Simulation summary

crystal	symmetry	functional	remark	result
Pd7Ca3P2	Cmmm, No. 65	r²SCAN	-	zz component of the P electric-field-gradient tensor in its principal axis system -0.94 ×10²¹ V/m²; asymmetry parameter η of the P EFG tensor 0.44
GaSc2Ge	P21/m, No. 11	r²SCAN	-	electron occupation of the 3d subshell per scandium atom 1.8; scandium 3d band centre (filled states only, Fermi level at zero) -1.58 eV; electron occupation of the 4s subshell per gallium atom 1.2; gallium 4s band centre (filled states only, Fermi level at zero) -6.44 eV; electron occupation of the 4p subshell per gallium atom 2.5; gallium 4p band centre (filled states only, Fermi level at zero) -2.48 eV
TiZrCa2As4	P2/m, No. 10	r²SCAN	-	avg. Bader charge (Ca) 1.40 e; avg. Bader charge (Zr) 1.82 e; avg. Bader charge (Ti) 1.59 e; avg. Bader charge (As) -1.55 e
Ga3Cu3SiSe8	P-4, No. 81	r²SCAN	-	Si–Se nearest-neighbor distance 2.30 Å; Cu–Se nearest-neighbor distance 2.41 Å; Ga–Se nearest-neighbor distance 2.42 Å
InAsS3	Cmc21, No. 36	r2SCAN+rVV10	elastically unstable	mass per unit volume 4.36 g/cm³
Cu2PdTe6	P-31m	r2SCAN+rVV10	-	reflectivity (450 nm) 79 %; reflectivity (550 nm) 82 %; reflectivity (633 nm) 83 %; reflectivity (650 nm) 83 %
Zn3Sr4Ge	Pmm2, No. 25	r²SCAN	-	shear modulus 16.0 GPa; E 40.6 GPa; Poisson's coefficient ν 0.27; mass per unit volume 4.17 g/cm³; K 28.4 GPa; A^U 0.50
AgRuSc2	P4/mmm, No. 123	r²SCAN	metallic, and in good metals electrons carry most of the heat	Wiedemann–Franz estimate of κe at T = 300 K 63 W/m·K; Pugh's ductility index (B/G) 2.38; vl 4.94 km s⁻¹; shear sound velocity 2.56 km s⁻¹; average acoustic velocity 2.87 km s⁻¹; θD 325 K; minimum lattice thermal conductivity κ_min 0.81 W/m·K